At the r²SCAN with HSE06 band edges level, a film of Mo on amorphous ZrO2 (remark: a learned potential made the glass; doubtful) shows a hole Schottky barrier of 3.844 eV. At the r²SCAN with HSE06 band edges level, a film of crystalline TaW on amorphous Al2O3, with 7 O/nm² at the interface (remark: a learned potential made the glass; doubtful) shows a hole Schottky barrier of 3.662 eV.